Relaxed structures from a DFT study of CoCp2 adsorbed on bare InP(110)

They can include metastable forms and reference structures, such as a clean host or a free molecule. Learned potentials proposed many of the starting structures, and made any amorphous part.

A slab (C10CoH10In30P30, net moment 1 μB), relaxed in r2SCAN+rVV10 with the first 24 atoms held:
81
Lattice="12.4857 0 0 0 11.7716 0 0 0 30" pbc="T T F"
P 2.082 1.655 5
P 6.243 1.657 5.001
P 10.404 1.655 5
P 2.081 7.543 5.002
P 6.243 7.545 5.001
P 10.405 7.543 5.002
In 0 0.414 5.651
In 4.163 0.413 5.651
In 8.323 0.413 5.651
In 0 6.3 5.651
In 4.162 6.301 5.651
In 8.323 6.301 5.651
In 2.083 2.927 7.23
In 6.243 2.928 7.231
In 10.403 2.927 7.23
In 2.08 8.813 7.234
In 6.243 8.815 7.232
In 10.406 8.813 7.234
P 0 4.403 7.308
P 4.162 4.407 7.311
P 8.323 4.407 7.311
P 0 10.293 7.313
P 4.161 10.292 7.313
P 8.325 10.292 7.313
In 0.004 0.005 9.397
In 4.162 0.007 9.401
In 8.323 0.004 9.394
P 2.082 1.504 9.384
P 6.245 1.502 9.385
P 10.405 1.501 9.388
In 4.164 5.9 9.383
In 8.325 5.902 9.387
In 12.484 5.898 9.381
P 2.08 7.395 9.393
P 6.244 7.399 9.393
P 10.406 7.402 9.396
P 0.008 4.388 11.439
P 4.17 4.384 11.44
In 2.094 2.903 11.549
In 10.401 2.932 11.534
P 8.315 4.4 11.454
In 2.102 8.824 11.542
In 6.221 8.834 11.539
P 0.011 10.3 11.495
P 4.157 10.327 11.486
P 8.321 10.294 11.484
In 6.241 2.896 11.553
In 10.41 8.828 11.551
In 8.315 0.434 13.13
In 0.012 0.452 13.134
In 4.173 6.261 13.095
In 8.338 6.29 13.107
In 12.475 6.27 13.093
In 4.147 0.293 13.36
P 2.076 1.699 13.788
P 6.243 1.67 13.784
P 10.401 1.67 13.774
P 2.084 7.485 13.751
P 6.245 7.517 13.762
P 10.414 7.531 13.777
H 4.53 9.64 14.698
H 1.928 9.953 15.273
C 4.115 10.444 15.295
C 2.742 10.487 15.744
C 4.864 11.149 16.31
H 5.939 11.241 16.34
H 4.721 7.231 16.528
C 2.639 11.399 16.831
C 3.953 0.035 17.184
H 2.13 7.52 17.196
Co 3.776 9.761 17.338
H 1.725 11.705 17.315
C 4.338 7.755 17.39
C 2.971 7.926 17.738
H 4.221 0.708 17.984
C 5.101 8.531 18.301
H 6.173 8.657 18.277
C 2.899 8.719 18.936
C 4.21 9.095 19.281
H 1.993 9.016 19.441
H 4.5 9.732 20.102

A slab (C10CoH10In30P30, net moment 1 μB), relaxed in r2SCAN+rVV10 with the first 24 atoms held:
81
Lattice="12.4857 0 0 0 11.7716 0 0 0 30" pbc="T T F"
P 2.082 1.655 5
P 6.243 1.657 5.001
P 10.404 1.655 5
P 2.081 7.543 5.002
P 6.243 7.545 5.001
P 10.405 7.543 5.002
In 0 0.414 5.651
In 4.163 0.413 5.651
In 8.323 0.413 5.651
In 0 6.3 5.651
In 4.162 6.301 5.651
In 8.323 6.301 5.651
In 2.083 2.927 7.23
In 6.243 2.928 7.231
In 10.403 2.927 7.23
In 2.08 8.813 7.234
In 6.243 8.815 7.232
In 10.406 8.813 7.234
P 0 4.403 7.308
P 4.162 4.407 7.311
P 8.323 4.407 7.311
P 0 10.293 7.313
P 4.161 10.292 7.313
P 8.325 10.292 7.313
In 0.003 0.006 9.397
In 4.162 0.007 9.402
In 8.322 0.005 9.394
P 2.081 1.504 9.384
P 6.244 1.503 9.385
P 10.404 1.502 9.389
In 4.164 5.901 9.383
In 8.324 5.902 9.387
In 12.483 5.899 9.38
P 2.079 7.396 9.393
P 6.243 7.4 9.394
P 10.405 7.403 9.396
P 0.006 4.391 11.44
P 4.169 4.388 11.442
In 2.094 2.907 11.546
In 10.4 2.935 11.535
P 8.314 4.403 11.455
In 2.1 8.825 11.543
In 6.22 8.834 11.542
P 0.01 10.302 11.495
P 4.156 10.327 11.487
P 8.319 10.295 11.484
In 6.239 2.898 11.552
In 10.409 8.829 11.551
In 8.313 0.435 13.13
In 0.01 0.455 13.133
In 4.171 6.265 13.1
In 8.335 6.292 13.11
In 12.473 6.273 13.095
In 4.143 0.296 13.358
P 2.075 1.704 13.784
P 6.241 1.67 13.783
P 10.399 1.672 13.774
P 2.081 7.49 13.754
P 6.242 7.52 13.767
P 10.412 7.533 13.778
H 4.517 9.648 14.743
H 1.908 9.965 15.287
C 4.093 10.466 15.316
C 2.714 10.518 15.748
C 4.828 11.208 16.313
H 5.902 11.306 16.35
H 4.843 7.35 16.725
C 2.596 11.469 16.799
C 3.904 0.123 17.152
H 2.201 7.536 17.208
H 1.675 0.018 17.262
Co 3.732 9.857 17.381
C 4.378 7.883 17.541
C 2.985 7.998 17.789
H 4.16 0.827 17.928
C 5.039 8.726 18.475
H 6.103 8.906 18.522
C 2.795 8.829 18.95
H 1.844 9.1 19.38
C 4.06 9.272 19.375
H 4.261 9.947 20.193

A slab (C10CoH10In30P30, net moment 1 μB), relaxed in r2SCAN+rVV10 with the first 24 atoms held:
81
Lattice="12.4857 0 0 0 11.7716 0 0 0 30" pbc="T T F"
P 2.082 1.655 5
P 6.243 1.657 5.001
P 10.404 1.655 5
P 2.081 7.543 5.002
P 6.243 7.545 5.001
P 10.405 7.543 5.002
In 0 0.414 5.651
In 4.163 0.413 5.651
In 8.323 0.413 5.651
In 0 6.3 5.651
In 4.162 6.301 5.651
In 8.323 6.301 5.651
In 2.083 2.927 7.23
In 6.243 2.928 7.231
In 10.403 2.927 7.23
In 2.08 8.813 7.234
In 6.243 8.815 7.232
In 10.406 8.813 7.234
P 0 4.403 7.308
P 4.162 4.407 7.311
P 8.323 4.407 7.311
P 0 10.293 7.313
P 4.161 10.292 7.313
P 8.325 10.292 7.313
In 0.003 0.005 9.398
In 4.161 0.006 9.402
In 8.322 0.004 9.394
P 2.081 1.503 9.383
P 6.244 1.502 9.385
P 10.403 1.501 9.388
In 4.163 5.901 9.382
In 8.324 5.901 9.387
In 12.482 5.899 9.38
P 2.079 7.395 9.393
P 6.242 7.4 9.394
P 10.404 7.402 9.396
P 0.004 4.388 11.437
P 4.169 4.384 11.439
In 2.092 2.905 11.545
In 10.398 2.933 11.534
P 8.312 4.401 11.456
In 2.099 8.823 11.543
In 6.219 8.834 11.542
P 0.009 10.3 11.495
P 4.155 10.326 11.488
P 8.318 10.294 11.484
In 6.239 2.895 11.554
In 10.408 8.828 11.551
In 8.311 0.434 13.131
In 0.009 0.454 13.133
In 4.171 6.261 13.095
In 8.333 6.291 13.11
In 12.471 6.268 13.093
In 4.14 0.296 13.359
P 2.072 1.704 13.784
P 6.24 1.668 13.785
P 10.397 1.671 13.774
P 2.081 7.481 13.751
P 6.24 7.518 13.766
P 10.411 7.531 13.778
H 4.526 9.655 14.726
H 1.908 9.935 15.24
C 4.086 10.459 15.305
C 2.702 10.488 15.721
C 4.801 11.191 16.326
H 5.873 11.301 16.378
H 4.61 7.245 16.573
C 2.56 11.416 16.791
C 3.859 0.076 17.168
H 1.63 11.715 17.249
H 2.03 7.582 17.266
Co 3.708 9.802 17.35
C 4.245 7.79 17.431
C 2.883 7.987 17.791
H 4.098 0.766 17.963
C 5.028 8.571 18.318
H 6.101 8.684 18.281
C 2.835 8.797 18.978
C 4.154 9.165 19.297
H 1.939 9.116 19.488
H 4.461 9.813 20.104

A slab (C10CoH10In30P30, net moment 1 μB), relaxed in r2SCAN+rVV10 with the first 24 atoms held:
81
Lattice="12.4857 0 0 0 11.7716 0 0 0 30" pbc="T T F"
P 2.082 1.655 5
P 6.243 1.657 5.001
P 10.404 1.655 5
P 2.081 7.543 5.002
P 6.243 7.545 5.001
P 10.405 7.543 5.002
In 0 0.414 5.651
In 4.163 0.413 5.651
In 8.323 0.413 5.651
In 0 6.3 5.651
In 4.162 6.301 5.651
In 8.323 6.301 5.651
In 2.083 2.927 7.23
In 6.243 2.928 7.231
In 10.403 2.927 7.23
In 2.08 8.813 7.234
In 6.243 8.815 7.232
In 10.406 8.813 7.234
P 0 4.403 7.308
P 4.162 4.407 7.311
P 8.323 4.407 7.311
P 0 10.293 7.313
P 4.161 10.292 7.313
P 8.325 10.292 7.313
In -0.001 0.006 9.393
In 4.16 0.01 9.396
In 8.33 -0.001 9.422
P 2.079 1.503 9.393
P 6.246 1.503 9.388
P 10.406 1.501 9.385
In 4.151 5.915 9.373
In 8.335 5.912 9.373
In 12.484 5.873 9.396
P 2.062 7.391 9.383
P 6.246 7.396 9.385
P 10.419 7.394 9.387
P 4.125 4.416 11.437
P 8.363 4.415 11.441
P 4.157 10.251 11.446
In 6.247 3.018 11.464
P 12.478 4.386 11.48
In 2.067 8.8 11.537
In 6.275 8.826 11.537
In 10.397 8.827 11.531
P 8.339 10.32 11.513
P 12.484 10.295 11.477
In 2.073 2.899 11.561
In 10.402 2.878 11.56
In -0.001 6.294 13.122
In 4.136 6.301 13.098
In 8.364 6.319 13.071
In 4.102 0.307 13.164
In 12.456 0.405 13.154
In 8.352 0.235 13.444
P 6.225 1.556 13.519
P 6.243 7.487 13.716
P 2.066 1.618 13.806
P 10.407 1.671 13.806
P 2.073 7.545 13.783
P 10.417 7.559 13.775
H 4.101 3.736 14.487
H 6.639 4.694 14.681
H 7.712 9.541 14.794
H 5.129 9.914 15.278
C 7.289 10.396 15.305
C 4.747 3.682 15.353
C 6.105 4.167 15.455
Co 6.067 2.131 15.631
C 5.922 10.586 15.579
C 8.024 11.438 15.919
H 9.094 11.447 16.085
C 5.795 11.711 16.416
C 7.093 0.512 16.613
C 4.413 3.055 16.571
C 6.592 3.832 16.735
H 3.475 2.568 16.788
H 4.893 0.215 16.946
H 7.583 4.033 17.111
C 5.562 3.11 17.411
H 7.394 1.113 17.46
H 5.639 2.681 18.399

A slab (C10CoH10In30P30, net moment 1 μB), relaxed in r2SCAN+rVV10 with the first 24 atoms held:
81
Lattice="12.4857 0 0 0 11.7716 0 0 0 30" pbc="T T F"
P 2.082 1.655 5
P 6.243 1.657 5.001
P 10.404 1.655 5
P 2.081 7.543 5.002
P 6.243 7.545 5.001
P 10.405 7.543 5.002
In 0 0.414 5.651
In 4.163 0.413 5.651
In 8.323 0.413 5.651
In 0 6.3 5.651
In 4.162 6.301 5.651
In 8.323 6.301 5.651
In 2.083 2.927 7.23
In 6.243 2.928 7.231
In 10.403 2.927 7.23
In 2.08 8.813 7.234
In 6.243 8.815 7.232
In 10.406 8.813 7.234
P 0 4.403 7.308
P 4.162 4.407 7.311
P 8.323 4.407 7.311
P 0 10.293 7.313
P 4.161 10.292 7.313
P 8.325 10.292 7.313
In 4.162 0.016 9.383
In 8.322 0.016 9.388
In 12.48 0.019 9.382
P 2.079 1.511 9.391
P 6.241 1.515 9.394
P 10.402 1.519 9.395
In 0.001 5.886 9.395
In 4.16 5.89 9.402
In 8.32 5.889 9.394
P 2.078 7.386 9.383
P 6.242 7.386 9.385
P 10.402 7.383 9.389
P 0 10.273 11.435
P 4.166 10.269 11.438
In 2.096 2.937 11.542
In 6.215 2.949 11.543
P 0.006 4.414 11.496
P 4.151 4.442 11.491
P 8.315 4.408 11.485
In 2.088 8.791 11.543
In 10.394 8.817 11.534
P 8.309 10.287 11.456
In 10.405 2.943 11.552
In 6.236 8.779 11.553
In 4.169 0.371 13.096
In 8.33 0.405 13.11
In 12.465 0.379 13.091
In 0.004 6.341 13.132
In 8.306 6.319 13.132
In 4.132 6.185 13.361
P 2.076 1.59 13.745
P 6.236 1.631 13.766
P 10.408 1.644 13.777
P 2.065 7.595 13.784
P 6.234 7.553 13.785
P 10.392 7.556 13.775
H 4.524 3.786 14.749
H 1.891 4.019 15.208
C 4.057 4.585 15.314
C 2.664 4.589 15.702
C 4.736 5.335 16.346
H 5.804 5.466 16.42
H 4.838 1.463 16.676
C 2.482 5.518 16.764
H 2.181 1.578 17.098
H 1.537 5.801 17.202
C 3.764 5.977 17.166
Co 3.65 3.93 17.354
C 4.34 1.968 17.491
C 2.939 2.046 17.708
H 3.972 6.674 17.963
C 4.959 2.807 18.456
H 6.017 3.009 18.53
C 2.702 2.847 18.88
H 1.735 3.086 19.293
C 3.946 3.313 19.342
H 4.112 3.976 20.177

A slab (C10CoH10In30P30, net moment 1 μB), relaxed in r2SCAN+rVV10 with the first 24 atoms held:
81
Lattice="12.4857 0 0 0 11.7716 0 0 0 30" pbc="T T F"
P 2.082 1.655 5
P 6.243 1.657 5.001
P 10.404 1.655 5
P 2.081 7.543 5.002
P 6.243 7.545 5.001
P 10.405 7.543 5.002
In 0 0.414 5.651
In 4.163 0.413 5.651
In 8.323 0.413 5.651
In 0 6.3 5.651
In 4.162 6.301 5.651
In 8.323 6.301 5.651
In 2.083 2.927 7.23
In 6.243 2.928 7.231
In 10.403 2.927 7.23
In 2.08 8.813 7.234
In 6.243 8.815 7.232
In 10.406 8.813 7.234
P 0 4.403 7.308
P 4.162 4.407 7.311
P 8.323 4.407 7.311
P 0 10.293 7.313
P 4.161 10.292 7.313
P 8.325 10.292 7.313
In 0 0.006 9.403
In 4.158 0.004 9.398
In 8.325 0.004 9.394
P 2.08 1.502 9.384
P 6.243 1.499 9.388
P 10.402 1.501 9.384
In 4.164 5.902 9.383
In 8.321 5.902 9.386
In 12.484 5.897 9.38
P 2.08 7.395 9.392
P 6.242 7.404 9.395
P 10.405 7.398 9.394
P 4.155 4.386 11.436
P 12.477 4.382 11.438
In 2.067 2.902 11.547
In 6.247 2.93 11.534
P 8.331 4.4 11.453
In 2.059 8.823 11.542
In 10.428 8.834 11.54
P 0.005 10.329 11.492
P 4.15 10.299 11.495
P 8.328 10.294 11.484
In 10.405 2.895 11.55
In 6.237 8.828 11.551
In 8.333 0.434 13.131
In 4.149 0.451 13.135
In 4.176 6.265 13.091
In 8.31 6.289 13.107
In 12.472 6.258 13.095
In 0.015 0.3 13.364
P 2.079 7.477 13.745
P 2.087 1.702 13.788
P 6.246 1.669 13.774
P 10.402 1.673 13.783
P 6.233 7.529 13.777
P 10.403 7.516 13.762
H 12.045 9.691 14.742
H 2.191 9.883 15.228
C 0.032 10.48 15.319
C 1.42 10.458 15.721
C 11.838 11.226 16.353
H 10.771 11.372 16.417
H 11.665 7.357 16.625
C 1.603 11.369 16.799
H 1.833 7.417 17.067
C 0.324 0.071 17.192
H 2.547 11.631 17.252
Co 0.405 9.79 17.352
C 12.165 7.838 17.452
C 1.079 7.888 17.68
H 0.117 0.76 17.996
C 11.554 8.674 18.427
H 10.499 8.892 18.495
C 1.322 8.667 18.866
H 2.291 8.882 19.288
C 0.084 9.147 19.329
H 12.409 9.799 20.173
